{"formula": "Ga2 N1 P1", "sg": "Cm", "xc": "r2SCAN", "bulk modulus [GPa]": 119}
{"formula": "HfNb2TaC4 (hafnium niobium tantalum carbide)", "sg": "P2/m", "xc": "PET-OMat-S (machine-learned potential)", "bulk modulus [GPa]": 277}
{"formula": "Hg1 N2 Si1", "sg": "I-42d", "xc": "PET-OMAD-S (machine-learned potential)", "bulk modulus [GPa]": 179}
{"formula": "Ir1 Sb1 Te1", "sg": "Pca21", "xc": "PET-MAD-S 1.6 (machine-learned potential)", "bulk modulus [GPa]": 111}
{"formula": "Cl1 I5 Ir1 P3 Rh2", "sg": "Cm", "xc": "MACE-MPA-0+D3(BJ) (machine-learned potential)", "bulk modulus [GPa]": 44}
{"formula": "Zr2S (zirconium sulfide)", "sg": "P-3m1", "xc": "r2SCAN", "bulk modulus [GPa]": 127}
{"formula": "Sr-Ba-Ag-Bi compound SrBaAgBi", "sg": "F-43m", "xc": "PET-OMAD-S (machine-learned potential)", "bulk modulus [GPa]": 31}
{"formula": "laurite (ruthenium(IV) sulfide)", "case": "at a pressure of 3 GPa", "xc": "r2SCAN", "bulk modulus [GPa]": 198}
{"formula": "Ca1 Ge2 O2 Sr5", "sg": "I4/mmm", "xc": "MACE-MPA-0 (machine-learned potential)", "bulk modulus [GPa]": 51}
{"formula": "Ca2 Hf1 P2 Sb2 Zr1", "sg": "P2/m", "xc": "PET-MAD-S 1.6 (machine-learned potential)", "bulk modulus [GPa]": 68}
{"formula": "Cd1 Pb4 S1 Te4", "sg": "R3m", "xc": "PET-OMAD-S (machine-learned potential)", "bulk modulus [GPa]": 44}
{"formula": "Cl2 Pb1 Si1 Sr2", "sg": "C2/c", "xc": "PBEsol", "remark": "doubtful: it relaxed to a cell whose proportions differ from the given one's by over 8%", "bulk modulus [GPa]": 26}
{"formula": "Ta-Ag-In compound TaAg2In", "sg": "P2/m", "xc": "PBEsol", "bulk modulus [GPa]": 129}
{"formula": "Zr-Zn-Sn compound Zr2Zn2Sn", "sg": "Cmmm", "xc": "PBEsol", "bulk modulus [GPa]": 116}
{"formula": "BaIrCl6", "sg": "R-3m", "xc": "PBEsol", "bulk modulus [GPa]": 27}
{"formula": "Sc-Rh-In compound Sc3RhIn2", "sg": "P4/mmm", "xc": "r2SCAN", "bulk modulus [GPa]": 87}
{"formula": "Mg2HfO4", "sg": "C2/m", "xc": "r2SCAN", "bulk modulus [GPa]": 148}
{"formula": "BaPbF4", "sg": "P4/mmm", "xc": "SevenNet-l3i5 (machine-learned potential)", "bulk modulus [GPa]": 62}
{"formula": "NaZnCdGaO4", "sg": "I-4", "xc": "PBEsol+U", "bulk modulus [GPa]": 97}
{"formula": "Br4 Cl1 In3 Na2", "sg": "C2/m", "xc": "PET-MAD-S 1.6 (machine-learned potential)", "bulk modulus [GPa]": 17}
{"formula": "As1 B3 Ga1 Sb3", "sg": "Pmm2", "xc": "PET-MAD-S 1.6 (machine-learned potential)", "bulk modulus [GPa]": 91}
{"formula": "Ta2ZrSi3C6", "sg": "P3m1", "xc": "MACE-MPA-0 (machine-learned potential)", "remark": "doubtful: the cell is unstable against strain in DFT", "bulk modulus [GPa]": 167}
{"formula": "MoSn2", "sg": "I4/mcm", "xc": "PET-OMat-S (machine-learned potential)", "bulk modulus [GPa]": 116}
{"formula": "Ca1 Fe2 Ir2 Si4 Sr1", "sg": "C222", "xc": "PET-OMat-S (machine-learned potential)", "bulk modulus [GPa]": 100}